Simulation summary

r²SCAN gives the (100) surface of BaErAgS3 in C2/m a γ_surf of 0.5 J/m^2.
r²SCAN predicts that the (1 0 0) facet of double perovskite Mn2CrSbO6 has a γ_surf of 0.9 J/m^2.
r²SCAN+rVV10 gives the (1 1 2) facet of Er1 Pt6 U1 in P4/mmm a γ_surf of 2.0 J/m^2.
r²SCAN+rVV10 predicts that the (10-14) facet of rhombohedral BiAlO3 in R3c has a γ_surf of 1.5 J/m^2.
r²SCAN gives the (10-10) surface of SrPdAu4 in P-6m2 a γ_surf of 1.0 J/m^2.
r²SCAN+rVV10 predicts that the (1 0 0) facet of H1 Sb1 Sr2 in P4/nmm has a γ_surf of 0.7 J/m^2.
r²SCAN predicts that the (10-10) facet of F6 Li1 Sr1 V1 in P-31c has a γ_surf of 0.5 J/m^2.
r²SCAN+rVV10 predicts that the (10-14) facet of Pb1 Se1 Sn1 Te1 in R3m has a γ_surf of 0.3 J/m^2.